Computed values

Mo2N5Nb2Ti (P3m1, #156) | r²SCAN | resistivity from phonons at 300 K (in the basal plane): 52.77 μΩ cm | resistivity from phonons at 300 K (along c): 238.7 μΩ cm | electron-phonon coupling constant λ: 0.378 | electrons' mean free path at 300 K: 5.256 nm